DFT results

HSE06 + spin-orbit coupling gives a-Ni₀.₅₀Si₀.₅₀/Si interface model 2 with P_Si in plane 2 (site 2, 4 Si in the first shell) an E_seg relative to the bulk of -0.79 eV and a shift in the Schottky barrier for electrons of -0.450 eV.
r²SCAN predicts that a Σ = 19 (116) molybdenum grain boundary decorated with phosphorus in interstitial void 1 and oxygen in both interstitial void 2 and the compressed substitutional site has an excess free volume of 1.15 angstrom and a resistance-area product of 1.415 fΩ m².
r²SCAN (our DFT code, on a learned potential's structure, mesh ang: 23.5) gives a Σ11 CSL boundary in Cu with a (332) boundary plane an EGB of 0.823 J m⁻².
CCSD(T) (PySCF, basis: cc-pV(T+d)Z) gives the reaction in which SiF₂ inserts into the bond between H₃Si and PH₂ a well depth of the reactant complex of 6.82 kJ/mol.